PBEsol gives Sb substituting for Si in Ta4SiSe8 (F-43m) (1 in 4) a substitutional energy of 0.20 eV.